formula; symmetry; case; functional; remark; result
Al3Ta; I4/mmm; interstitial Al, Al-Al split interstitial at an Al site, axis close to ⟨001⟩, Al3Ti-type (D0_22) structure; PBEsol + dilute-defect thermodynamics with r2SCAN vibrations; not checked against measurements; "log10 c_eq (per lattice site) at 400 °C, stoichiometric composition -28.8; log10 of the equilibrium defect concentration per lattice site at 400 °C with 0.2 at.% excess Al -26.6; log10 of the equilibrium defect concentration per lattice site at 400 °C with 0.2 at.% excess Ta -30.4"
LaSi2; I41/amd; La vacancy; PBEsol + dilute-defect thermodynamics with r2SCAN vibrations; the same calculation in r2SCAN missed its lab check on diffusion in compounds; "log10 c_eq (per lattice site) at 400 °C, stoichiometric composition -8.2; log10 of the equilibrium defect concentration per lattice site at 400 °C with 0.2 at.% excess La -18.6; log10 of the equilibrium defect concentration per lattice site at 400 °C with 0.2 at.% excess Si -4.6"
CaSi2; R-3m; Ca on Si's site, site of multiplicity 6 and symmetry 3m, lowest such form found; PBEsol + dilute-defect thermodynamics with r2SCAN vibrations; not checked against measurements; "log10 c_eq (per lattice site) at 400 °C, stoichiometric composition -28.3; log10 of the equilibrium defect concentration per lattice site at 400 °C with 0.2 at.% excess Ca -13.5; log10 of the equilibrium defect concentration per lattice site at 400 °C with 0.2 at.% excess Si -33.8"
NiSi2; Fm-3m; Si-on-Ni antisite; RPBE + dilute-defect thermodynamics with r2SCAN vibrations; "not checked against measurements; which defect holds an off-stoichiometry is unsure"; "log10 c_eq (per lattice site) at 400 °C, stoichiometric composition -7.3; log10 of the equilibrium defect concentration per lattice site at 400 °C with 0.2 at.% excess Ni -10.2; log10 of the equilibrium defect concentration per lattice site at 400 °C with 0.2 at.% excess Si -3.4"
Ta2Si; I4/mcm; interstitial Si, lowest-energy non-dumbbell interstitial found, in an open site; PBEsol + dilute-defect thermodynamics with r2SCAN vibrations; not checked against measurements; "log10 c_eq (per lattice site) at 400 °C, stoichiometric composition -37.0; log10 of the equilibrium defect concentration per lattice site at 400 °C with 0.2 at.% excess Si -27.2; log10 of the equilibrium defect concentration per lattice site at 400 °C with 0.2 at.% excess Ta -50.2"
Al3Lu; Pm-3m; interstitial Al, lowest-energy non-dumbbell interstitial found, in an open site; r2SCAN + dilute-defect thermodynamics with r2SCAN vibrations; not checked against measurements; "log10 c_eq (per lattice site) at 400 °C, stoichiometric composition -12.6; log10 of the equilibrium defect concentration per lattice site at 400 °C with 0.2 at.% excess Al -10.2; log10 of the equilibrium defect concentration per lattice site at 400 °C with 0.2 at.% excess Lu -15.6"
Al3Ti; I4/mmm; Ti-on-Al antisite, Wyckoff site of multiplicity 2 (4/mmm) in the D022-ordered structure; r2SCAN + dilute-defect thermodynamics with r2SCAN vibrations; "not checked against measurements; uses lower magnetic states in which it wasn't relaxed"; "log10 c_eq (per lattice site) at 400 °C, stoichiometric composition -9.8; log10 of the equilibrium defect concentration per lattice site at 400 °C with 0.2 at.% excess Al -16.8; log10 of the equilibrium defect concentration per lattice site at 400 °C with 0.2 at.% excess Ti -2.7"
Al6Re; Cmcm; interstitial Re, Re-Al dumbbell on Al's site, oriented about ⟨-112⟩; RPBE + dilute-defect thermodynamics with r2SCAN vibrations; not checked against measurements; "log10 c_eq (per lattice site) at 400 °C, stoichiometric composition -18.4; log10 of the equilibrium defect concentration per lattice site at 400 °C with 0.2 at.% excess Al -24.4; log10 of the equilibrium defect concentration per lattice site at 400 °C with 0.2 at.% excess Re -10.3"
Ti5Si3; P63/mcm; interstitial Si, lowest-energy non-dumbbell interstitial found, in an open site; RPBE + dilute-defect thermodynamics with r2SCAN vibrations; not checked against measurements; "log10 c_eq (per lattice site) at 400 °C, stoichiometric composition -10.6; log10 of the equilibrium defect concentration per lattice site at 400 °C with 0.2 at.% excess Si -2.5; log10 of the equilibrium defect concentration per lattice site at 400 °C with 0.2 at.% excess Ti -15.7"
Al2La; Fd-3m; interstitial La, lowest-energy non-dumbbell interstitial found, in an open site; r2SCAN + dilute-defect thermodynamics with r2SCAN vibrations; not checked against measurements; "log10 c_eq (per lattice site) at 400 °C, stoichiometric composition -43.0; log10 of the equilibrium defect concentration per lattice site at 400 °C with 0.2 at.% excess Al -49.1; log10 of the equilibrium defect concentration per lattice site at 400 °C with 0.2 at.% excess La -34.7"
NiAl; Pm-3m; Ni-on-Al antisite; PBEsol + dilute-defect thermodynamics with r2SCAN vibrations; not checked against measurements; "log10 c_eq (per lattice site) at 400 °C, stoichiometric composition -5.6; log10 of the equilibrium defect concentration per lattice site at 400 °C with 0.2 at.% excess Al -11.5; log10 of the equilibrium defect concentration per lattice site at 400 °C with 0.2 at.% excess Ni -2.7"
Mo5Si3; I4/mcm; Mo-site vacancy, 16-fold site with m.. symmetry; PBEsol + dilute-defect thermodynamics with r2SCAN vibrations; the same calculation in r2SCAN missed its lab check on diffusion in compounds; "log10 c_eq (per lattice site) at 400 °C, stoichiometric composition -14.5; log10 of the equilibrium defect concentration per lattice site at 400 °C with 0.2 at.% excess Mo -16.8; log10 of the equilibrium defect concentration per lattice site at 400 °C with 0.2 at.% excess Si -12.1"
AuAl; P21/m; interstitial Au, most stable open-site configuration found, dumbbells excluded, monoclinic angle β = 92°; r2SCAN + dilute-defect thermodynamics with r2SCAN vibrations; not checked against measurements; "log10 c_eq (per lattice site) at 400 °C, stoichiometric composition -11.8; log10 of the equilibrium defect concentration per lattice site at 400 °C with 0.2 at.% excess Al -13.6; log10 of the equilibrium defect concentration per lattice site at 400 °C with 0.2 at.% excess Au -9.4"
Al; Fm-3m; vacancy; PBEsol + dilute-defect thermodynamics with r2SCAN vibrations; the same calculation in r2SCAN missed its lab check on diffusion in compounds, but not in pure metals; log10 of the equilibrium defect concentration per lattice site at 400 °C -5.2
ZrAl; Cmcm; Zr vacancy; r2SCAN + dilute-defect thermodynamics with r2SCAN vibrations; "this method missed its lab check on diffusion in compounds; uses lower magnetic states in which it wasn't relaxed"; "log10 c_eq (per lattice site) at 400 °C, stoichiometric composition -21.9; log10 of the equilibrium defect concentration per lattice site at 400 °C with 0.2 at.% excess Al -18.2; log10 of the equilibrium defect concentration per lattice site at 400 °C with 0.2 at.% excess Zr -25.5"
LuSi; Cmcm; interstitial Si, lowest-energy non-dumbbell interstitial found, in an open site; RPBE + dilute-defect thermodynamics with r2SCAN vibrations; not checked against measurements; "log10 c_eq (per lattice site) at 400 °C, stoichiometric composition -22.1; log10 of the equilibrium defect concentration per lattice site at 400 °C with 0.2 at.% excess Lu -32.9; log10 of the equilibrium defect concentration per lattice site at 400 °C with 0.2 at.% excess Si -15.2"